bare Si(100) slab with p(2×2) dimer buckling, surface Si atom (bonded to 3 Si, and to Ga of the adsorbate; 0.2 Å below the adsorbate-free surface's top heavy atom) beside reacted GaMe3 (split into C2H6Ga (on Si) and CH3 (on Si)), coverage 0.85 per nm² by r2SCAN ΔSCF on r2SCAN+rVV10 geometries (remark: its lab check passed, but had no case like this; other products may be lower) -> core-level Si 2p3/2 binding energy (from the vacuum level of the adsorbate-free surface, calibrated to one measured line) 104.17 eV, core-level Si 2p3/2 binding-energy shift (relative to the substrate's own line) -0.08 eV, initial-state part of the Si 2p3/2 shift (relative to the substrate's own line) -0.12 eV, final-state (screening) part of the Si 2p3/2 shift (relative to the substrate's own line) 0.04 eV
a-SiO$_{2}$ (4.1 Si-CH$_{3}$/nm²), surface Si atom (bonded to 4 O; 2.2 Å below the adsorbate-free surface's top heavy atom) beside reacted ClF3 (split into ClF (with no bond to the surface), CH3F (with CH3 from the slab, with no bond to the surface) and F (on Si)), coverage 0.69 per nm² by r2SCAN ΔSCF on r2SCAN+rVV10 geometries (remark: its lab check passed, but had no case like this; one small patch, and a learned potential made the glass; other products may be lower) -> core-level Si 2p3/2 binding energy (from the vacuum level of the adsorbate-free surface, calibrated to one measured line) 108.09 eV, core-level Si 2p3/2 binding-energy shift (relative to the substrate's own line) 0.01 eV, initial-state part of the Si 2p3/2 shift (relative to the substrate's own line) -0.12 eV, final-state (screening) part of the Si 2p3/2 shift (relative to the substrate's own line) 0.13 eV